compound & system & method & remark & result \\
\hline
bare Si(100) in the p(2×2) buckled-dimer reconstruction & C atom (bonded to O and S, and to Si of the surface) of intact adsorbed COS, coverage = 0.85/nm2 & PBEsol ΔSCF on r²SCAN+rVV10 geometries & not checked against measurements; partly dissociated, with a bond stretched by over 18%; less sure, as electrons probably drifted into a level that the hole pulls down & C 1s core-level shift (CLS) from the C with O and S as bonded neighbors in an isolated COS molecule -3.90 eV \\
Ta,N-codoped monoclinic Hf$_{0.5}$Zr$_{0.5}$O$_2$ (P21/c) with Ta on 6.25% of cation sites and N on 3.12% of anion sites & relaxed lattice parameters and positions (zero stress), one Hf$_{15}$Zr$_{15}$Ta$_2$O$_{62}$N$_2$ SQS, no configurational averaging & HSE06 on r²SCAN+rVV10 geometries & not checked against measurements & energy relative to the polar o-phase (Pca2_1) -73.3 meV per formula unit \\
reaction Ru(tmm)(CO)* → Ru(CO)* + tmm* on Ru/Si-terminated CsCl-type RuSi(110) & tmm: trimethylenemethane & harmonic transition-state theory on rev-vdW-DF2 & this method missed its lab check on barriers; the barrier may be too low, as DFT didn't follow the whole path; DFT didn't follow the whole path & base-10 logarithm of the forward reaction rate constant in s⁻¹ at 200 °C -5.7; base-10 logarithm of the forward reaction rate constant in s⁻¹ at 300 °C -2.4; base-10 logarithm of the forward reaction rate constant in s⁻¹ at 400 °C -0.1; 300 °C reverse rate constant per site at unit coverages, log10(k/s⁻¹) 5.4 \\
amorphous InZnO_x (In/Zn = 1/3) & O atom (bonded to 2 In and 2 Zn; 3.18 Å from the defect) at an O vacancy holding one H (charge -1; as H on metal; the missing O was bonded to 3 In and 1 Zn; nearest metals In at 1.7 Å, Zn at 2.0 Å, Zn at 2.2 Å, Zn at 2.7 Å and Zn at 3.0 Å) & LAK on r²SCAN geometries & such values missed their lab check; a learned potential made the glass; it may ionize in a larger cell; metals trap two of the electrons, and in HSE06 such forms are almost never as stable as charge +1 & ¹⁷O quadrupole coupling constant (C_Q) 2.96 MHz \\